compound	space group	system	theory	remark	result
Co1 Fe1 Pd1	No. 156	[0001] axis strained uniaxially by +1%	EAM (force field)	-	strain-induced change in total energy 0.850 meV atom⁻¹; axial stress under uniaxial loading (tensile positive) 2.153 GPa
Ga1 In3 P1 Sb3	No. 25	[001] axis strained uniaxially by +1.2%	DFT-PBE	-	strain-induced change in total energy 0.586 meV atom⁻¹; axial stress under uniaxial loading (tensile positive) 0.505 GPa
S1 Se1 Te2 W2	No. 156	+1.5% (0001) biaxial strain	DFT (LDA)	-	strain-induced change in total energy 6.148 meV atom⁻¹; average in-plane normal stress (+ tensile, − compressive) 3.114 GPa
Si5 Sn1	No. 44	(001) biaxial strain, ε<sub>∥</sub> = -3%, ε<sub>⊥</sub> = 0	PET-OMAD-S (machine-learned potential)	-	strain-induced change in total energy 22.94 meV atom⁻¹; average in-plane normal stress (+ tensile, − compressive) -5.928 GPa
rock-salt YN	Fm-3m	-4.5% uniaxial strain along [110], other dimensions held	DFT-PBE	-	strain-induced change in total energy 33.88 meV atom⁻¹; axial stress under uniaxial loading (tensile positive) -16.63 GPa
ordered Ta<sub>0.5</sub>Nb<sub>0.5</sub>C	No. 187	[11-20] axis strained uniaxially by +1%	DFT-PBEsol	doubtful	strain-induced change in total energy -0.688 meV atom⁻¹
Al1 N1	-	freestanding sheet, biaxial in-plane strain ε = +1.6%	PET-OMat-S (machine-learned potential)	-	strain-induced change in total energy 13.30 meV atom⁻¹; avg. in-plane σ<sub>2D</sub> (tension > 0) 3.019 N/m
Ag1 Mo2 Pt1	No. 25	[001] axis strained uniaxially by +2%	PET-OMAD-S (machine-learned potential)	-	strain-induced change in total energy 5.426 meV atom⁻¹; axial stress under uniaxial loading (tensile positive) 5.669 GPa
Ba2TiMoO6	P4/mmm	-1.5% biaxial strain in the (001) plane, other dimensions held	PET-OMAD-S (machine-learned potential)	-	strain-induced change in total energy 8.276 meV atom⁻¹; average in-plane normal stress (+ tensile, − compressive) -7.218 GPa
BaZrSi3O9	P-6c2	-1.5% biaxial strain in the (0001) plane	PET-MAD-S 1.6+D3(BJ) (machine-learned potential)	-	strain-induced change in total energy 3.277 meV atom⁻¹; average in-plane normal stress (+ tensile, − compressive) -2.512 GPa
As1 B2 Sb1	No. 115	(001) biaxial strain, ε<sub>∥</sub> = +2%, ε<sub>⊥</sub> = 0	DFT (LDA)	-	strain-induced change in total energy 11.03 meV atom⁻¹; average in-plane normal stress (+ tensile, − compressive) 5.531 GPa
W	No. 229	-1.5% (110) biaxial strain	GFN1-xTB (tight binding)	-	strain-induced change in total energy 14.18 meV atom⁻¹; average in-plane normal stress (+ tensile, − compressive) -9.325 GPa
ordered Si<sub>0.5</sub>Ge<sub>0.5</sub>	No. 166	-1% (11-20) biaxial strain	DFT-PBE	-	strain-induced change in total energy 2.456 meV atom⁻¹; average in-plane normal stress (+ tensile, − compressive) -1.777 GPa
Ba3Zr2S7	I4/mmm	-0.8% biaxial strain in the (001) plane	PET-MAD-S 1.6 (machine-learned potential)	-	strain-induced change in total energy 1.530 meV atom⁻¹; average in-plane normal stress (+ tensile, − compressive) -1.155 GPa
Al3 As2 Sb1	No. 156	(11-20) biaxial strain, ε<sub>∥</sub> = -4.5%, ε<sub>⊥</sub> = 0	PBE+D3	-	strain-induced change in total energy 53.33 meV atom⁻¹; average in-plane normal stress (+ tensile, − compressive) -8.173 GPa
Ge1 N4 O2 Si1 Ti2	No. 1	+0.5% (001) biaxial strain	DFT-PBEsol	-	strain-induced change in total energy 0.213 meV atom⁻¹; average in-plane normal stress (+ tensile, − compressive) 0.734 GPa